formula, method, remark, result
"single P_ad on clean W₂N(001) (β-Mo₂N type, tetragonal)", rev-vdW-DF2, "the surface is metastable, as it has a lower form", distance to the nearest W atom (at the easiest hop's saddle) 2.20 Å; height above the clean surface's outermost atom (at the easiest hop's saddle) 2.21 Å; Bader charge (at the easiest hop's saddle) -0.46 e; magnitude of its Hirshfeld spin moment (at the easiest hop's saddle) 0.00 μB
single P adatom on the adsorbate-free W-terminated WC(0001) face, r2SCAN+rVV10, -, distance to the nearest W atom (at its lowest site) 2.44 Å; height above the clean surface's outermost atom (at its lowest site) 1.76 Å; Bader charge (at its lowest site) -0.81 e; magnitude of its Hirshfeld spin moment (at its lowest site) 0.00 μB